first intermediate for Si-N bond breaking with aqueous OH⁻ as the etching species (SiCN represented by the Si(OH)3-N(CH3)SiH3 cluster), 3 further explicit waters, etchant at 1 mol/L, associative path; at this point: adduct
functional: B3LYP-D4/C-PCM
interatomic distance r(Si-N) for the bond to the departing group: 1.753 angstrom